Simulation summary

r2SCAN predicts that calcite-type FeBO3 [R-3c] has an elongation of the equilibrium shape of 1, a flatness of the equilibrium shape of 1.34, a share of the equilibrium shape on its main form of face of 72 %, a mean surface energy of the equilibrium shape of 0.88 J/m², a formation energy of a 5 nm particle of -2.048 eV per atom and a sphericity of the equilibrium shape of 0.883.
r2SCAN predicts that Ti₅Nb₃ [Pmm2] has an elongation of the equilibrium shape of 1.03, a flatness of the equilibrium shape of 1.085, a mean surface energy of the equilibrium shape of 1.97 J/m², a formation energy of a 5 nm particle of 0.327 eV per atom and a sphericity of the equilibrium shape of 0.95.
r2SCAN+rVV10 gives Fe4Co5 [I4/mmm] an elongation of the equilibrium shape of 1.04, a flatness of the equilibrium shape of 1, a mean surface energy of the equilibrium shape of 2.984 J/m², a formation energy of a 5 nm particle of 0.119 eV per atom and a sphericity of the equilibrium shape of 0.96.
r2SCAN predicts that Ni₅Pd [Cmmm] has an elongation of the equilibrium shape of 1, a flatness of the equilibrium shape of 1.04, a mean surface energy of the equilibrium shape of 1.99 J/m², a formation energy of a 5 nm particle of 0.210 eV per atom and a sphericity of the equilibrium shape of 0.92.
r2SCAN predicts that Ti2Sn [P63/mmc] has an elongation of the equilibrium shape of 1.06, a flatness of the equilibrium shape of 1, a share of the equilibrium shape on its main form of face of 52 %, a mean surface energy of the equilibrium shape of 1.552 J/m², a formation energy of a 5 nm particle of -0.143 eV per atom and a sphericity of the equilibrium shape of 0.94.
r2SCAN gives Hf5Si3N [P63/mcm] an elongation of the equilibrium shape of 1, a flatness of the equilibrium shape of 1.12, a share of the equilibrium shape on its main form of face of 47 %, a mean surface energy of the equilibrium shape of 2.13 J/m², a formation energy of a 5 nm particle of -0.831 eV per atom and a sphericity of the equilibrium shape of 0.96.
r2SCAN+rVV10 gives α″-Cd₃As₂ [P4₂/nmc] an elongation of the equilibrium shape of 1.01, a flatness of the equilibrium shape of 1, a share of the equilibrium shape on its main form of face of 89 %, a mean surface energy of the equilibrium shape of 0.489 J/m², a formation energy of a 5 nm particle of -0.045 eV per atom and a sphericity of the equilibrium shape of 0.88.
r2SCAN gives Er₂CBi [P6₃/mmc] an elongation of the equilibrium shape of 1.28, a flatness of the equilibrium shape of 1, a mean surface energy of the equilibrium shape of 1.08 J/m² and a formation energy of a 5 nm particle of -0.588 eV per atom.